{"compound": "SrAg8Zn4", "space_group": "I4/mmm", "method": "r²SCAN", "plasma frequency [eV]": 6.13, "rms electron group velocity at E_F [×10⁵ m/s]": 8.77, "product of electrical resistivity ρ and carrier mean free path λ [×10⁻¹⁶ Ω m²]": 12.2, "minimum plasma frequency [eV]": 6.09, "largest intraband plasma frequency [eV]": 6.20, "figure of merit ρλ along the optimal transport axis [×10⁻¹⁶ Ω m²]": 11.3}
{"compound": "FeB2", "space_group": "Pmmn", "method": "r²SCAN", "volume-normalised absorption cross-section of a small spherical particle in water over 400–700 nm [μm²/μm³]": 9.7, "volume-normalised absorption cross-section of a small spherical particle in water over 700–1350 nm [μm²/μm³]": 5.4}
{"compound": "Li4Pa3S8", "space_group": "C2", "method": "r²SCAN", "ΔE_hull [meV/atom]": 60, "cohesive energy of the solid [eV per atom]": 4.97, "mass density [g cm⁻³]": 4.49}
{"compound": "Cs3K2IrO6", "space_group": "C2/m", "method": "r²SCAN", "magnetic moment at the Ir site [μ_B]": 0.77}
{"compound": "BaAlGe", "space_group": "P2_13", "method": "r²SCAN", "Al–Ge nearest-neighbor distance [Å]": 2.56, "Ba–Ge nearest-neighbor distance [Å]": 3.42}
{"compound": "Cs6AuH2Br3", "space_group": "C2/m", "method": "r2SCAN+rVV10", "formation enthalpy [eV per atom]": -1.12}
{"compound": "Np2H2I3Cl", "space_group": "P3m1", "method": "r2SCAN+rVV10", "Bader volume averaged over Np sites [Å³]": 20.6, "Bader volume averaged over H sites [Å³]": 7.8, "Bader volume averaged over I sites [Å³]": 41.3, "Bader volume averaged over Cl sites [Å³]": 30.0}
{"compound": "Ni2ZnAl2", "space_group": "P-3m1", "method": "r²SCAN", "absolute value of the nuclear quadrupole coupling constant of zinc [MHz]": 22.3, "highest Zn NQR frequency [MHz]": 6.68, "principal EFG component V_zz at the Al site [×10²¹ V/m²]": -2.70, "quadrupole asymmetry parameter for aluminum": 0.00, "absolute value of the nuclear quadrupole coupling constant of aluminum [MHz]": 9.58, "highest Al NQR frequency [MHz]": 2.87}
{"compound": "Li2Mg2US6", "space_group": "C2/m", "method": "r²SCAN", "atomic volume [Å³ per atom]": 19.9}
{"compound": "K2SrCaF6", "space_group": "P2_1/c", "method": "r²SCAN", "atomic volume [Å³ per atom]": 17.7}
{"compound": "Ba4MnTaO8", "space_group": "Cmmm", "method": "r2SCAN+U", "ΔE_hull [meV/atom]": 0.0, "mass density [g cm⁻³]": 6.82, "E_form (SOC) [eV per atom]": -3.055}
{"compound": "Cs2(SH)I", "space_group": "P2_1/m", "method": "r2SCAN+rVV10", "energy separation ΔE to the next valence band [eV]": 0.00}